PET-OMat-S+D3(BJ) (machine-learned potential) gives weberite Na$_{2}$NiGaF$_{7}$ (remark: not the ground state) a highest Γ-point phonon frequency of the simulation cell of 572.0 cm-1.